{"formula": "ordered MoS0.5Te1.5", "sg": "Imm2", "case": "biaxial ε_∥ = -0.5%, (010) plane", "xc": "r2SCAN+rVV10", "unit-cell parameter a [Å]": 3.426, "b [Å]": 28.36, "unit-cell parameter c [Å]": 5.908, "density [g/cm³]": 7.021, "avg. NN distance r_NN [Å]": 2.614, "shortest Te–neighbor distance in the first coordination shell [Å]": 2.697}
{"formula": "Al2NP", "sg": "P-6m2", "xc": "DFT-LDA", "lowest q = 0 optical phonon frequency ν_opt (minus sign if imaginary) [cm⁻¹]": -310.4}
{"formula": "Sn2GeSiO8", "sg": "Cmmm", "case": "(010) in-plane biaxial strain of -1.5%, no out-of-plane cell relaxation", "xc": "GGA-PBEsol", "static dielectric constant κ": 13}
{"formula": "ordered Zr0.75Ti0.25N", "sg": "Pm-3m", "xc": "GGA-PBEsol", "density of states within about 0.2 eV of the Fermi energy [states/eV per atom]": 0.386, "G_VRH [GPa]": 164.1, "aggregate Young's modulus Y (VRH) [GPa]": 410.1, "elastic stiffness constant C11 [GPa]": 579.8, "elastic stiffness constant C12 [GPa]": 118.8, "elastic stiffness constant C44 [GPa]": 130.4}
{"formula": "TaNiSi", "sg": "F-43m", "case": "lattice parameters set to VNiSi values", "xc": "GGA-PBE", "magnetic moment per atom [Bohr magnetons per atom]": 0.0}
{"formula": "In3Ga4P7", "sg": "R3m", "case": "biaxial ε_∥ = -4.5%, (0001) plane", "xc": "GGA-PBEsol", "unit-cell parameter a [Å]": 3.796, "unit-cell parameter c [Å]": 70.18, "density [g/cm³]": 4.778, "avg. NN distance r_NN [Å]": 2.366, "shortest P–neighbor distance in the first coordination shell [Å]": 2.330, "longest P–X distance (X = first-shell neighbor) [Å]": 2.524}
{"formula": "LT-TiPtGe", "xc": "GGA-PBE", "formation energy from the elements [eV per atom]": -0.8}
{"formula": "Sb2Se3", "case": "2D sheet", "xc": "PBE+D3(BJ)", "calculated minimum direct energy gap [eV]": 0.893}